We ran HSE06 on r2SCAN geometries on the metal atom (of those within 4 Å) whose 1s level changes most at an O vacancy (charge +2) in amorphous In-Ga-Zn-O (In:Ga:Zn = 1:3:6) (remark: such values missed their lab check; a learned potential made the glass; some sites aren't minima in HSE06; some sites include a lasting rearrangement of the glass) and found that its arithmetic mean of the unsigned ⁶⁷Zn quadrupole couplings C_Q (eQV_zz/h) at 24 such zinc sites is 45.1 MHz, its minimum magnitude of the ⁶⁷Zn quadrupolar coupling constant C_Q over 24 sites where that atom is Zn is 13.1 MHz, its upper end of the range of ⁶⁷Zn C_Q magnitudes across 24 sites occupied by zinc is 59.2 MHz, its standard deviation (1σ) of the magnitude of the ⁶⁷Zn quadrupolar coupling constant C_Q over 24 Zn sites is 14.4 MHz, its average absolute quadrupolar coupling constant C_Q of Zn-67, 17 sites bonded to 3 O is 53.3 MHz and its average absolute quadrupolar coupling constant C_Q of Zn-67, 7 sites bonded to 4 O is 25.3 MHz.
When a Sc substitutional on Hf (Sc_Hf) in ordered Hf0.5Zr0.5O2 (Pc, monoclinic) (polar orthorhombic phase, alternating Hf/Zr (001) layers, charge state 0, S = 1/2, approximately C1 symmetry) is calculated with PBEsol on HSE06 geometries (remark: a lower, rearranged state exists), the net unpaired spin on all hafnium atoms combined is -0.01 electrons, the net unpaired spin on all oxygen atoms combined is 1.04 electrons, the net unpaired spin on all scandium atoms combined is -0.01 electrons and the net unpaired spin on all zirconium atoms combined is -0.02 electrons.
When anatase TiO2 with 4 P for Ti and 1 Ti vacancy in 16 formula units (lowest arrangement found, stress-free, space group P1, the ideal anatase cell's axes a ≤ b, single domain at 0 K and fixed strain) is calculated with DFT (LDA) (remark: the same calculation in r2SCAN+rVV10 missed its lab check), the effective k value along a over ±1 MV/cm is 26.8, the a-axis polarisation induced by a field of 1 MV/cm in the less polarisable sense is 2.26 μC/cm2, the energy storage density at 1 MV/cm along the a axis, in the stiffer sense is 1.12 J/cm³, the field-induced polarization along a at 1 MV/cm (softer sense) is 2.30 μC/cm2 and the energy stored per unit volume at 1 MV/cm along a, in the more easily polarised sense is 1.14 J/cm³.
We ran r2SCAN on r2SCAN+rVV10 geometries on a surface Al atom (bonded to 3 O and Cl, and to N of the adsorbate; 1.9 Å below the adsorbate-free surface's top heavy atom) beside the adsorbed product of the step O-H* + SiH2(NEt2)2 → O-SiH2(NEt2)* + HNEt2 on chlorinated α-Al2O3(0001), with 5.1 terminal Cl and 5.1 bridging OH per nm² (coverage 0.73 per nm²) (remark: the product may have lower forms) and found that its Al Bader charge (ground state) is 2.47 e and its net Bader charge of the core-ionized aluminum atom, core-hole charge included is 2.79 e.
We ran HSE06 on r2SCAN+rVV10 geometries on polar orthorhombic (Pca21) Hf0.5Zr0.5O2 with Ag on 6.25% of the cation sites and compensating vacancies on 4.69% of the O sites (cell relaxed to zero stress, single Hf15Zr15Ag2O61 SQS, lowest-energy polarization inversion path found with no imposed uniformity, 32 f.u.) (remark: not checked against measurements; its saddle is one of uniform reversal) and found that its activation barrier for ferroelectric switching is 11.0 meV per formula unit.
We ran HSE06-D3(BJ)//r2SCAN+rVV10 on the reaction O-AlMe(OiPr)* + NH2 → O-AlMe(OCMe2)* + NH3 (hydrogen abstraction by a radical; following O-H* + AlMe2(OiPr) → O-AlMe(OiPr)* + CH4; the grafted Al is bonded to one O and one OH of the surface) on hydroxylated α-cristobalite SiO2(101) (single silanols, 4.9 OH/nm²) (calculated in a cell of 1.63 square nanometers) (remark: not checked against measurements) and found that its overall reaction energy at the most favourable site found (isolated reactants → isolated products) is -0.71 eV.
We ran DFT (r2SCAN) on cleavage fracture on (100) planes in orthorhombic Pd1 Si1 (Pnma, orthorhombic) (MnP prototype, lattice parameters b < a < c, cut across a 0.83 Å interplanar gap, each side ending in Si) and found that its rigid decohesion energy at an opening of 0.15 Å is 0.107 J m⁻², its rigid decohesion energy at an opening of 0.3 Å is 0.372 J m⁻², its rigid decohesion energy at an opening of 0.45 Å is 0.719 J m⁻², its rigid decohesion energy at an opening of 0.6 Å is 1.097 J m⁻², its rigid decohesion energy at an opening of 0.8 Å is 1.595 J m⁻² and its rigid decohesion energy at an opening of 1.05 Å is 2.151 J m⁻².
We ran r2SCAN with semicore states on an O atom (bonded to 2 Ga and 1 Zn at 1.84 to 2.16 Å) in amorphous Ga-Zn oxide (Ga:Zn = 5:1) (defect-free, quenched sample 7) (remark: such values missed their lab check; a learned potential made the glass) and found that its ¹⁷O quadrupole coupling C_Q (eQV_zz/h) is 5.74 MHz.
When the etch step (*C)3CH + H2O(g) + H2O(g) → (*C)3C(OH) + H2(g) + H2O(g) (H2O replacing H, with a second H2O as the proton's relay) on diamond(111), with one H on each top C atom (0.88 nm² cell) is calculated with HSE06-D3(BJ)//r2SCAN+rVV10 (remark: its k-points omit Γ, so the gap may be too wide), the calculated pre-reaction bandgap of the thin slab with surface states is 3.79 eV, the position of the slab's highest filled level prior to reaction, with the vacuum level set to zero is -4.41 eV, the E_LUMO − E_vac of the slab before reaction is -0.63 eV, the calculated gap between the highest occupied and lowest unoccupied levels of the thin slab, surface states included, after the step and loss of any gaseous product is 3.82 eV, the highest occupied energy level of the slab relative to vacuum after the reaction step and removal of any gaseous product is -4.56 eV and the E_LUMO of the reacted slab (E_vac = 0, any gas product removed) is -0.74 eV.
We ran HSE06 on r2SCAN geometries on a Ga atom (bonded to 4 O; 2.55 Å from the defect) at an O vacancy (charge +2; the missing O was bonded to 2 Ga and 1 Zn; nearest metals Ga at 1.8 Å, Zn at 2.5 Å, Ga at 2.6 Å, Ga at 2.7 Å and Ga at 3.4 Å) in amorphous Ga-Zn oxide (Ga:Zn = 1:1) (remark: such values missed their lab check; a learned potential made the glass; includes a lasting rearrangement of the glass) and found that its ⁷¹Ga C_Q is 21.5 MHz.
When CH2 adsorbed on Ru(0001) precovered with 1.9 chd per nm² (1.59 nm² cell, chd: 1,3-cyclohexadiene) is calculated with rev-vdW-DF2, the d_min(C–Ru), adsorbate C to surface Ru is 2.06 Å, the d_min(H–Ru), adsorbate H to surface Ru is 1.80 Å and the length of the longest C-H bond within the adsorbed species is 1.23 Å.
We ran DD-PBE0 on an intact H2 molecule in the interstitial space of amorphous In–Ga–Zn oxide (In/Ga/Zn = 2/2/1) (remark: a learned potential made the glass; not checked against measurements) and found that its H2 migration barrier standard deviation (lowest single hop per site, over sites next to voids, defect charge 0) is 0.11 eV.
When the complex formed by an In substitutional and an interstitial Cr atom (In_Si–Cr_i) in diamond cubic Si (charge 0, spin 5/2, about C3v symmetry, nucleus: Si with 3 Si at 2.33 to 2.37 Å, 1 In at 2.60 Å and 1 Cr at 2.81 Å, 2.81 Å from the atom with the most spin, mean of 3 alike) is calculated with DD-PBE0 on HSE06 geometries (remark: the isotropic part lacks core polarization), the A_iso(²⁹Si) is -0.37 MHz and the ²⁹Si anisotropic hyperfine parameter b (with A∥ = a + 2b) is -1.54 MHz.
When InN (space group P63mc) doped with 2.0×10²¹ cm⁻³ C (6.25% of the In sublattice) (periodic array of neutral dopants, at the undoped r2SCAN lattice, site symmetry m) is calculated with DFT (r2SCAN) (remark: not checked against measurements; the host is distorted throughout the cell), the stress-free strain along c is -1.815 %, the in-plane lattice strain (⊥ c) on relaxing the cell is -0.430 % and the linear lattice dilation per unit dopant density is -4.45 Å^3.
We ran TASK on r2SCAN geometries on germanium-doped P6₃mc ZnO with 2.08% substitution on the zinc sublattice (8.8×10²⁰ dopant atoms/cm³) (neutral dopant in a 3m configuration, repeated periodically, cell clamped at the dopant-free r2SCAN lattice, SO coupling ignored) (remark: not checked against measurements) and found that its calculated host bandgap before doping is 2.066 eV.
We ran r2SCAN molecular dynamics on the recoil ejection of Hf from the surface of initially bare amorphous HfO2, then modified (added HCl: 2.5 per nm²) (kick along the outward normal to the Hf atom, which has 5 Hf-O and 2 Hf-Cl bonds to the surface and lies 1.56 Å below the highest atom, 1.19 nm² cell at 0 K, one trajectory after a recoil of 19.06 eV, the departing fragment being the kicked atoms with any ligands that hung on them, less any that have broken away) (remark: may be off, as the trajectory didn't conserve energy well; a learned potential made the glass) and found that its height gained by the departing fragment at t = 131.8 fs is 3.51 Å, its height gained by the departing fragment at t = 185.8 fs is 4.01 Å, its height gained by the departing fragment at t = 230.8 fs is 4.52 Å, its height gained by the departing fragment at t = 263.33 fs is 5.00 Å and its height gained by the departing fragment at t = 305.67 fs is 5.50 Å.